First-principles data

When Ca4GdSe5 [I4/m] (temperature: 300) is calculated with r2SCAN meta-GGA, the four-phonon scattering fraction for heat-carrying modes at 300 K from the Boltzmann transport equation with r2SCAN is 8.8 % and the cutoff MFP giving half of the total lattice thermal conductivity at 300 K by the BTE with the r2SCAN meta-GGA is 67.6 nm. When rhombohedral AuY4Te3 [R-3m] (temperature: 300) is calculated with r2SCAN+rVV10, the four-phonon scattering fraction for heat-carrying modes at 300 K from the Boltzmann transport equation with r2SCAN is 11.3 %, the cutoff MFP giving half of the total lattice thermal conductivity at 300 K by the BTE with the r2SCAN meta-GGA is 25.4 nm and the κL enhancement of the isotopically pure crystal over natural abundance at 300 K in r2SCAN with van der Waals interactions is 0.52 %. We ran r2SCAN meta-GGA on orthorhombic ordered Sc1.5Al0.5N [Cmcm] (temperature: 300) and found that its four-phonon scattering fraction for heat-carrying modes at 300 K from the Boltzmann transport equation with r2SCAN is 6.9 %, its cutoff MFP giving half of the total lattice thermal conductivity at 300 K by the BTE with the r2SCAN meta-GGA is 35.2 nm and its lattice thermal conductivity enhancement on isotopic purification at 300 K (r2SCAN) is 0.03 %. We ran r2SCAN+rVV10 on cubic Sc3SbTe3 [Pm-3m] (temperature: 300) and found that its four-phonon scattering fraction for heat-carrying modes at 300 K from the Boltzmann transport equation with r2SCAN is 11.4 % and its cutoff MFP giving half of the total lattice thermal conductivity at 300 K by the BTE with the r2SCAN meta-GGA is 20.0 nm. When orthorhombic Si2Se [Cmcm] is calculated with r2SCAN+D4, the four-phonon scattering fraction for heat-carrying modes at 300 K from the Boltzmann transport equation with r2SCAN is 12.0 % and the cutoff MFP giving half of the total lattice thermal conductivity at 300 K by the BTE with the r2SCAN meta-GGA is 53.1 nm. When rhombohedral Sc2SiS [R-3m] (temperature: 300, grain: 20) is calculated with r2SCAN meta-GGA, the four-phonon scattering fraction for heat-carrying modes at 300 K from the Boltzmann transport equation with r2SCAN is 8.8 % and the cutoff MFP giving half of the total lattice thermal conductivity at 300 K by the BTE with the r2SCAN meta-GGA is 25.2 nm. When monoclinic Sn5Te6 [C2/m] (temperature: 300) is calculated with r2SCAN meta-GGA, the four-phonon scattering fraction for heat-carrying modes at 300 K from the Boltzmann transport equation with r2SCAN is 14.2 % and the cutoff MFP giving half of the total lattice thermal conductivity at 300 K by the BTE with the r2SCAN meta-GGA is 10.0 nm. We ran r2SCAN meta-GGA on cubic GaSc3O6 [Ia-3] (temperature: 300) and found that its four-phonon scattering fraction for heat-carrying modes at 300 K from the Boltzmann transport equation with r2SCAN is 3.7 %.